compound  symmetry  system  functional  Mg's acceptor level above the valence-band top [eV]  defect's deepest level, from the nearer band edge [eV]
Al<sub>2</sub>Te<sub>2</sub>Se  Cc, #9  Mg<sub>Al</sub> defect  r2SCAN+rVV10, against HSE06's band edges  0.64  0.64
Al<sub>3</sub>SbTe<sub>2</sub>Se  Pc, #7  Mg<sub>Al</sub> defect  r2SCAN+rVV10, against HSE06's band edges  0.56  0.56